DFT results

Formula, Case, Functional, Remark, Result
gaseous Ru(OMe)⁺, "quintet, cation of: methoxoruthenium", r²SCAN-D4//ωB97X-D3(BJ), "the singlet is spin-contaminated, so the true gap may differ much", electronic energy of the singlet relative to the quintet 0.69 eV
gaseous MoF3⁻, "quintet, anion of: molybdenum trifluoride", PBE0-D3(BJ)//ωB97X-D3(BJ), "the singlet is spin-contaminated, so the true gap may differ much; a ground state's spin is unsure", electronic energy of the singlet relative to the quintet 0.61 eV
gaseous IrBr2⁺, "quintet, cation of: iridium dibromide", r²SCAN-D4//ωB97X-D3(BJ), "the singlet is spin-contaminated, so the true gap may differ much; a ground state's spin is unsure", electronic energy of the singlet relative to the quintet 0.36 eV
gaseous Ru(acac)⁻, "quintet, anion of: (acetylacetonato)ruthenium", B2GP-PLYP-D3(BJ)//ωB97X-D3(BJ), "the singlet is spin-contaminated, so the true gap may differ much", electronic energy of the singlet relative to the quintet 0.45 eV
gaseous RuOI⁻, "quintet, anion of: iodooxoruthenium", r²SCAN-D4//ωB97X-D3(BJ), "the singlet is spin-contaminated, so the true gap may differ much", electronic energy of the singlet relative to the quintet 0.56 eV
gaseous Co(acac)2⁺, "quintet, cation of: bis(acetylacetonato)cobalt", r²SCAN-D4//ωB97X-D3(BJ), -, electronic energy of the singlet relative to the quintet 0.33 eV
gaseous WH2F⁻, "quintet, anion of: fluorodihydridotungsten", B2GP-PLYP-D3(BJ)//ωB97X-D3(BJ), "the singlet is spin-contaminated, so the true gap may differ much", electronic energy of the singlet relative to the quintet 0.52 eV
gaseous FeF(CO)4⁺, "quintet, cation of: tetracarbonylfluoroiron", r²SCAN-D4//ωB97X-D3(BJ), a ground state's spin is unsure, electronic energy of the singlet relative to the quintet -0.75 eV; electronic energy of the triplet relative to the quintet -0.14 eV
gaseous Mo(CO)(N2), name: carbonyl(dinitrogen)molybdenum, r²SCAN-D4//ωB97X-D3(BJ), "the singlet is spin-contaminated, so the true gap may differ much; a ground state's spin is unsure", electronic energy of the singlet relative to the quintet 0.37 eV
gaseous WClBr, name: bromochlorotungsten, PBE0-D3(BJ)//ωB97X-D3(BJ), "the singlet is spin-contaminated, so the true gap may differ much; a ground state's spin is unsure", electronic energy of the singlet relative to the quintet 0.77 eV
gaseous Mo(OH)2, name: dihydroxomolybdenum, r²SCAN-D4//ωB97X-D3(BJ), "the singlet is spin-contaminated, so the true gap may differ much", electronic energy of the singlet relative to the quintet 0.84 eV
gaseous Ru(OMe)2, name: dimethoxoruthenium, PBE0-D3(BJ)//ωB97X-D3(BJ), "the singlet is spin-contaminated, so the true gap may differ much", electronic energy of the singlet relative to the quintet 0.44 eV
gaseous Mo(dmae)2, name: bis(2-dimethylaminoethoxo)molybdenum, B2GP-PLYP-D3(BJ)//ωB97X-D3(BJ), "the singlet is spin-contaminated, so the true gap may differ much; a ground state's spin is unsure", electronic energy of the singlet relative to the quintet 0.62 eV
gaseous Nb(OEt), name: ethoxoniobium, r²SCAN-D4//ωB97X-D3(BJ), "the singlet is spin-contaminated, so the true gap may differ much", electronic energy of the singlet relative to the quintet 0.76 eV
gaseous MoCl2(CO), name: carbonyldichloromolybdenum, r²SCAN-D4//ωB97X-D3(BJ), "the singlet is spin-contaminated, so the true gap may differ much; a ground state's spin is unsure", electronic energy of the singlet relative to the quintet 0.22 eV
gaseous RuOBr⁻, "quintet, anion of: bromooxoruthenium", PBE0-D3(BJ)//ωB97X-D3(BJ), "the singlet is spin-contaminated, so the true gap may differ much", electronic energy of the singlet relative to the quintet 0.56 eV
gaseous Mo(C2H4)(CO), name: carbonyl(ethylene)molybdenum, PBE0-D3(BJ)//ωB97X-D3(BJ), a ground state's spin is unsure, electronic energy of the singlet relative to the quintet 0.26 eV; electronic energy of the triplet relative to the quintet 0.22 eV
gaseous RuF2(OH)⁻, "quintet, anion of: difluoro(hydroxo)ruthenium", B2GP-PLYP-D3(BJ)//ωB97X-D3(BJ), "the singlet is spin-contaminated, so the true gap may differ much; a ground state's spin is unsure", electronic energy of the singlet relative to the quintet 0.72 eV
gaseous TaI, name: tantalum monoiodide, B2GP-PLYP-D3(BJ)//ωB97X-D3(BJ), "the singlet is spin-contaminated, so the true gap may differ much; a ground state's spin is unsure", electronic energy of the singlet relative to the quintet 0.25 eV
gaseous RhCl2⁺, "quintet, cation of: rhodium dichloride", B2GP-PLYP-D3(BJ)//ωB97X-D3(BJ), "the singlet is spin-contaminated, so the true gap may differ much; a ground state's spin is unsure", electronic energy of the singlet relative to the quintet 0.36 eV
gaseous MoMeF2⁻, "quintet, anion of: difluoro(methyl)molybdenum", r²SCAN-D4//ωB97X-D3(BJ), "the singlet is spin-contaminated, so the true gap may differ much", electronic energy of the singlet relative to the quintet 0.52 eV
gaseous RuF3(NH2), name: amidotrifluororuthenium, PBE0-D3(BJ)//ωB97X-D3(BJ), a ground state's spin is unsure, electronic energy of the singlet relative to the quintet 0.29 eV; electronic energy of the triplet relative to the quintet 0.23 eV
gaseous Mo(allyl)(CO)⁺, "quintet, cation of: (allyl)(carbonyl)molybdenum", ωB97M-V//ωB97X-D3(BJ), "the singlet is spin-contaminated, so the true gap may differ much; a ground state's spin is unsure", electronic energy of the singlet relative to the quintet 0.40 eV
gaseous MoSF⁻, "quintet, anion of: fluorosulfidomolybdenum", r²SCAN-D4//ωB97X-D3(BJ), "the singlet is spin-contaminated, so the true gap may differ much; a ground state's spin is unsure", electronic energy of the singlet relative to the quintet 0.54 eV